Compound	Space group	Functional	Remark	net magnetization [Bohr magnetons per atom]
In2SnO5	Pbcn	r2SCAN+rVV10	-	0.0
rhombohedral YIn3N4	R-3m	DFT-r2SCAN	-	0.0
tetragonal MgHf3Mo	P4/mmm	DFT-r2SCAN	-	0.0
monoclinic RhVOF4	Pc	r2SCAN+U	the magnetic order is undecided	0.3
rhombohedral CuBi3	R-3m	r2SCAN+rVV10	-	0.0
orthorhombic Na2MgMn2P2F2	Cmce	DFT-r2SCAN	-	0.0
monoclinic Cu3NbO4	P2/c	DFT-r2SCAN	-	0.0
Y2Zr2O4NI3	P21/m	r2SCAN+rVV10	-	0.0
Cs2InSbCl6	Fm-3m	HSEsol	-	0.0
AuIrO2	R-3m	DFT-r2SCAN	-	0.0
NbS	P-6m2	DFT-r2SCAN	-	0.0
Ag2Be2SnS5	P1	r2SCAN+rVV10	-	0.0